Q: What does r2SCAN ΔSCF on r2SCAN+rVV10 geometries give for a surface Zr atom (bonded to 6 O, and to O of the adsorbate; 1.3 Å below the adsorbate-free surface's top heavy atom) beside reacted dicobalt hexacarbonyl tert-butylacetylene (rearranged) on OH-terminated m-ZrO<sub>2</sub>(-111) (4.5 bridging OH nm⁻²) (coverage 0.75 per nm²) (remark: its lab check passed, but had no case like this; its calibration, in a metal, may not carry over; other products may be lower; less sure for a transition metal in a compound)?
A: The binding energy E<sub>b</sub> of the zirconium 3d5/2 level with respect to the vacuum level of the surface without adsorbates (calibrated to one measured line) is 186.20 eV.